kaolinite (Al2Si2O5(OH)4) by r²SCAN => r²SCAN bandgap excluding SOC 5.86 eV
Nb3Cl7 (No. 64) by r²SCAN => r²SCAN bandgap excluding SOC 1.06 eV
Na6MoAs4 (No. 186) by r²SCAN => r²SCAN bandgap excluding SOC 1.03 eV
calcium sulfate hemihydrate (Ca2(SO4)2·H2O) (No. 5) by r²SCAN => r²SCAN bandgap excluding SOC 6.67 eV